crystal & case & functional & remark & Rh 3d5/2 core-level binding energy relative to E_F (calibrated against one experimental peak) [eV] & XPS chemical shift of Rh 3d5/2 from the substrate component [eV] \\
\hline
adsorbate-free Rh(111) & surface Rh atom (bonded to H and 9 Rh, and to C and Pt of the adsorbate; 0.1 Å above the adsorbate-free surface's top heavy atom) beside intact adsorbed Pt(MeCp)Me3, coverage 1.01 per nm² & PBEsol ΔSCF on r²SCAN+rVV10 geometries & its lab check passed, but had no case like this; partly dissociated, with a bond stretched by over 18% & 307.12 & -0.09 \\